{"compound": "cyclo[CH(SiI3)CHCHCHCH]* → cyclo[CH(SiI2)CHCHCHCH]* + I* on the Si/Ti-terminated C54-TiSi2(131) surface (axes a < b < c)", "method": "RPBE//rev-vdW-DF2", "remark": "not checked against measurements", "reaction energy E_rxn, non-interacting separate adsorbates [eV]": -1.76}
{"compound": "bare Ru(0001) surface", "system": "ordered monolayer of the amine C18H39N (R-NH2 → RNH2*, R = octadecyl), 3.97 molecules per square nanometre, with 1 in the computational cell", "method": "optB88-vdW on rev-vdW-DF2 geometries", "remark": "not checked against measurements; noisy by about 0.05 eV", "bare-substrate work function [eV]": 5.32}
{"compound": "sinoite (Si2N2O)", "system": "B_{Si}, total magnetic moment 1 μB for q = 0 and 0 μB for q = -1", "method": "HISS", "remark": "this method missed its lab check", "acceptor ionization energy (0/-) [eV]": 1.56, "transition level ε(0/-) measured down from the CBM [eV]": 5.87}
{"compound": "bare θ-TaN(0001), ending in Ta", "system": "C atom (in C5HF6O2; bonded to O and 2 C, and to Ta of the surface; one of 2 alike) of reacted hexafluoroacetylacetone (enol) (split into C5HF6O2 (on Ta) and H (on Ta)), 1.12 nm⁻² coverage", "method": "r²SCAN ΔSCF on r²SCAN+rVV10 geometries", "remark": "its lab check passed, but had no case like this; the surface is metastable, as it has a lower form; other products may be lower", "binding energy of the C 1s photoemission line (zero at the Fermi level, calibrated using one measured line) [eV]": 285.19}
{"compound": "monoclinic ZrO2", "space_group": "P2_1/c, monoclinic", "system": "(Ti_{Zr}–V_{O}) defect complex, charge -1, spin 1/2, on the O site with 3 Zr at a mean 2.09 Å, about C1 symmetry, nucleus: Zr with 6 O at 2.04 to 2.29 Å, 3.85 Å from the atom with the most spin", "method": "hybrid DFT (HSE06)", "remark": "hardly checked against measurements for such a metal; the isotropic part is numerically unsure by about 3 MHz; the isotropic part lacks core polarization", "isotropic hyperfine parameter a for zirconium-91 [MHz]": 32.3}
{"compound": "oxygen vacancy near the a-HfO2/a-Al2O3 interface", "system": "a-Al2O3 side, 0.9 Å from interface 1, local coordination 2 Al + 1 Hf", "method": "DFT (r2SCAN)", "remark": "one site in one model; a lower structure may be missing; the same calculation in HSE06 missed its lab check", "effective correlation energy U (negative for negative-U behavior), charge state +1 [eV]": -0.43}
{"compound": "Ti2N", "space_group": "P42/mnm", "system": "I migration by the interstitial mechanism", "method": "r²SCAN+rVV10 on rescaled r²SCAN geometries", "remark": "not checked against measurements; the lowest interstitial has a host atom off its site, which may take a high barrier to reach; in the undisturbed crystal it would dissolve less, bind to vacancies more strongly and perhaps move faster; the small cell strains the interstitial, raising its energy; the small cell strains the saddle, raising its energy; reaching this path from the most stable site may cost more", "classical energy barrier to three-dimensional migration (no ZPE) [eV]": 2.17, "Em for 3D diffusion (incl. r2SCAN ZPE) [eV]": 2.16}
{"compound": "amorphous ternary oxide containing indium and zinc in a mole ratio of 5 to 1", "system": "O atom (bonded to 4 In; 3.28 Å from the defect) at interstitial H (charge +1; as a hydroxyl; nearest metals In at 2.7 Å, Zn at 2.7 Å, In at 2.8 Å, In at 2.9 Å and In at 3.2 Å)", "method": "LAK on r²SCAN geometries", "remark": "such values missed their lab check; a learned potential made the glass; includes a lasting rearrangement of the glass", "¹⁷O quadrupolar coupling constant C_Q [MHz]": -2.11}
{"compound": "AlSb", "space_group": "F-43m, cubic", "system": "recoiling Sb atom, [1 0.08 0.09] recoil in a 144-atom cell at 0 K, 4-fold Al coordination, launched 55° from the vector to a bonded neighbour, initial line of flight passing 1.6 Å from the Al atom 4.9 Å ahead", "method": "r²SCAN molecular dynamics", "remark": "not checked against measurements; from the kinematics of one head-on collision with a free atom", "threshold H ion energy for any lasting displacement damage [eV]": 421, "threshold He ion energy for any lasting displacement damage [eV]": 111, "threshold B ion energy for any lasting displacement damage [eV]": 45.7, "threshold F ion energy for any lasting displacement damage [eV]": 29.3, "threshold Ar ion energy for any lasting displacement damage [eV]": 18.4, "threshold As ion energy for any lasting displacement damage [eV]": 14.5}
{"compound": "HfSiO4", "space_group": "I41/amd", "system": "Co on Hf's site, net spin 6 μB at charge +1 and 5 μB at charge 0", "method": "DFT (r2SCAN)", "remark": "the same atoms are lower as another defect; the spin is unsure; one charge would lose its carrier to a band; depends on the cell's size", "total mass-weighted distortion ΔQ (+1/0) [amu^½ Å]": 0.45, "max. atomic displacement, +1/0 [Å]": 0.01}
{"compound": "amorphous In-Ga-Zn oxide (In:Ga:Zn = 1:3:6)", "system": "O atom (of a hydroxyl; neighbours Ga at 1.87 Å (which has 5 O), Zn at 2.05 Å (4 O); H at 1.022 Å; 1.02 Å from the defect) at interstitial H (charge +1; as a hydroxyl; nearest metals Ga at 2.4 Å, Ga at 2.5 Å, Zn at 2.6 Å, Zn at 2.7 Å and Ga at 2.9 Å)", "method": "LAK on r²SCAN geometries", "remark": "such values missed their lab check; a learned potential made the glass", "¹⁷O quadrupolar coupling constant C_Q [MHz]": 5.09, "electric-field-gradient (EFG) asymmetry η": 0.49}
{"compound": "InGaZnO4 (amorphous, quench rate = 3 K/ps)", "system": "O atom (neighbours Zn at 1.92 Å (which has 4 O), In at 2.05 Å (5 O), In at 2.13 Å (6 O); 3.24 Å from the defect) at an O vacancy holding one H (charge 0; as H on metal; the missing O was bonded to 1 In, 1 Ga and 2 Zn; nearest metals Ga at 2.0 Å, In at 2.1 Å, Zn at 2.1 Å, Ga at 2.9 Å and Zn at 3.3 Å)", "method": "HSE06 on r²SCAN geometries", "remark": "a learned potential made the glass; this form is never the stable one in HSE06", "s contribution to the local spin moment in the PAW sphere [electrons]": 0.005, "p-orbital spin population in the atom's PAW sphere [electrons]": 0.080}
{"compound": "clean Si0.5Ge0.5(100)-p(2×2) surface with buckled dimers", "system": "one impact of a neutral 35 eV Ar atom, incident along the normal, aimed at a point 0.1 Å from the middle of the widest gap between the top atoms, on a line that passes 0.51 Å from Ge 2.9 Å below the top and 1.52 Å from Ge 4.3 Å below the top, slab at 0 K, depth below the host's uppermost atom (above it counts as negative)", "method": "r²SCAN molecular dynamics", "remark": "one trajectory, not a mean", "instantaneous depth of the bombarding particle 33.8 fs into the trajectory [Å]": 1.71, "instantaneous depth of the bombarding particle 35.4 fs into the trajectory [Å]": 1.78, "instantaneous depth of the bombarding particle 64.6 fs into the trajectory [Å]": 1.71, "instantaneous depth of the bombarding particle 102.1 fs into the trajectory [Å]": 0.11, "instantaneous depth of the bombarding particle 123.3 fs into the trajectory [Å]": -1.14, "instantaneous depth of the bombarding particle 154.6 fs into the trajectory [Å]": -3.00}
{"compound": "reaction Cu(P(CH3)3)(acac)* → Cu(acac)* + P(CH3)3* on Al-terminated θ-CuAl2(001) precovered with 15.9 Al per nm²", "system": "1.83 nm² cell, acac: acetylacetonate", "method": "harmonic transition-state theory on RPBE//rev-vdW-DF2", "remark": "an adsorbed state may be short-lived; may be too fast, as any rise to the separated fragments isn't counted", "base-10 logarithm of the forward reaction rate constant in s⁻¹ at 200 °C": 13.0, "base-10 logarithm of the forward reaction rate constant in s⁻¹ at 300 °C": 13.1, "base-10 logarithm of the forward reaction rate constant in s⁻¹ at 400 °C": 13.1}
{"compound": "diamond cubic Si", "space_group": "Fd-3m", "system": "Ga on Si's site next to Pt on Si's site, charge -1, atom: Ga with 3 Si at 2.39 to 2.41 Å and 1 Pt at 2.49 Å, part of the defect", "method": "PBEsol ΔSCF on r²SCAN geometries", "remark": "such values missed their lab check, which had only other elements; the ground state's spin is unsure; one k-point can split like atoms by about 0.3 eV", "Ga 2p BE shift referenced to the gallium-on-silicon defect with charge -1 [eV]": 0.29}
{"compound": "β-Ga2O3", "space_group": "C2/m, monoclinic", "system": "(Zr_{Ga}–V_{O}) defect complex, occupying the Ga(6 O, mean 2.00 Å) and O(4 Ga, mean 2.01 Å) sites, net magnetization 1 μB in charge state +2 and 0 μB in charge state +1, metastable configuration in charge states +2 and +1", "method": "DD-r²SCAN", "remark": "one charge is never the lowest (negative U); the pair isn't bound at some charges; such values missed their lab check", "emission FWHM at 0 K for electron capture in charge state +2 [eV]": 0.50}
{"compound": "diamond-cubic Ge", "space_group": "Fd-3m", "system": "C on Ge's site next to a vacancy of Ge, at the measured lattice, charge -1, spin 1/2, about Cs symmetry, nucleus: Ge with 4 Ge at 2.45 Å, 6.42 Å from the atom with the most spin, mean of 2 alike", "method": "DD-PBE0 on HSE06 geometries", "remark": "sensitive to the k-mesh", "Voronoi spin population of the atom [electrons]": 0.010}
{"compound": "intermediate in the aqueous cleavage of the Si-O bond of Si(OH)3-OC2H5 (a cluster model of deposited SiO2) by OH⁻", "system": "3 further explicit waters, etchant at 1 mol/L, associative path; at this point: adduct", "method": "ωB97M-V/SMD//B3LYP-D4", "WBI(Si–O_leaving)": 0.53, "IAO charge on the central Si atom [e]": 1.85, "intrinsic atomic orbital (IAO) charge of the departing oxygen [e]": -0.75}
{"compound": "H2O(ads) → OH(ads) + H(ads) on acetylacetonate-covered Rh(111) (1.9 ligands/nm²)", "system": "1.57 nm² cell, acac: acetylacetonate", "method": "rev-vdW-DF2", "dTS(O-H), breaking bond [Å]": 1.62, "magnitude of the imaginary frequency at the transition state in the rigid-slab approximation [cm-1]": 386, "net adsorbate charge at the transition state from Bader analysis [e]": -0.30, "ZPE difference between transition state and initial state [eV]": -0.20}
{"compound": "Ta2O5 (amorphous, 4.7 surface OH per nm²)", "system": "Ta atom (in Cl3Ta; bonded to 3 Cl, and to 3 O of the surface) of the adsorbed product of the step O-H* + O-TaCl4* → (O)2TaCl3* + HCl (earlier: TaCl5 binds at O-H and loses Cl as HCl), 0.79 nm⁻² coverage", "method": "r²SCAN on r²SCAN+rVV10 geometries", "remark": "one small patch, and a learned potential made the glass; the surface is metastable, as it has a lower form; the product may have lower forms", "ground-state Bader charge of Ta [e]": 2.71, "Bader atomic charge q(Ta) in the core-hole final state, hole charge counted [e]": 2.49, "Bader electrons gained by the adsorbate upon core-hole creation (overestimates the charge transfer)": 0.59}
{"compound": "gaseous CHCl2I", "system": "name: dichloroiodomethane", "method": "binary-encounter-Bethe (BEB) theory on G0W0 levels//ωB97X-D3(BJ)", "remark": "not checked against measurements", "σ_ion (total, electron impact, 100 eV) [Å²]": 13.5, "σ_ion (total, electron impact, 200 eV) [Å²]": 10.2, "σ_ion (total, electron impact, 500 eV) [Å²]": 5.74, "σ_ion (total, electron impact, 1000 eV) [Å²]": 3.42}
{"compound": "intermediate of the gas-phase protolysis Ti(N(CH3)2)3Cp + HCOOH → Ti(N(CH3)2)2(HCOO)Cp + HN(CH3)2", "system": "singlet PES, new H–N bond alongside the initial Ti–N bond, without any other reacting bonds", "method": "PW6B95-D3(BJ)//ωB97X-D3(BJ)", "remark": "not checked against measurements", "ΔH_298 with respect to the isolated reactants [kJ/mol]": -56.0}
{"compound": "reactant complex of the gas-phase protolysis Pt(MeCp)(CH3)2(OH) + H2O → Pt(MeCp)(CH3)(OH)2 + CH4", "system": "singlet spin state", "method": "ωB97X-D3(BJ)", "Pt-C bond length (bond that breaks during the reaction) [Å]": 2.05, "Mayer bond order of the reaction's scissile Pt–C bond": 0.96, "H-O bond length (bond that breaks during the reaction) [Å]": 0.99, "Mayer bond order of the reaction's scissile H–O bond": 0.95, "Pt-O bond distance (bond that forms during the reaction) [Å]": 3.62, "Mayer bond order of the new Pt–O bond made by the reaction": 0.03}
{"compound": "elementary step SiH3Cl* → SiH3* + Cl* on the Ni/Si-terminated NiSi(111) surface precovered by 1.9 Me-amd nm⁻²", "system": "1.54 nm² cell, Me-amd: N,N'-dimethylacetamidinate", "method": "harmonic transition-state theory on RPBE//rev-vdW-DF2", "remark": "the layer rearranges into a higher form than its reference, and a lower one may exist; the saddle has no imaginary mode on a rigid slab; the search may have missed a lower arrangement of the layer; a lower path, on which other bonds change too, may exist; the barrier may be too low, as DFT didn't follow the whole path; getting through the layer probably has a higher barrier", "base-10 logarithm of the per-site reverse rate constant in s⁻¹ at 300 °C and unit coverages": -8.7}